First-principles data

crystal & space group & case & theory & remark & net moment [μB/atom] \\
\hline
MnFe2Co4Ni5 & Pmmm & 12 GPa & r2SCAN+rVV10 & - & 1.6 \\
CaMnSiO4 & Pnma & - & r2SCAN & - & 0.0 \\
RhCu & P-6m2 & - & r2SCAN+rVV10 & doubtful & 0.3 \\
Cs2VF6 & Cmcm & - & PBE+U & - & 0.1 \\
Mn3FeF8 & P-4 & - & r2SCAN & - & 0.0 \\
RbMnSb & P4/nmm & cell parameters taken from CsMnSb & PBE+U & - & 0.0 \\
Mn2Fe2PdNi11 & Amm2 & -1% biaxial strain in the (100) plane & PBEsol & - & 1.2 \\
Mo2V2S7Se & Pm & - & r2SCAN+rVV10 & - & 0.2 \\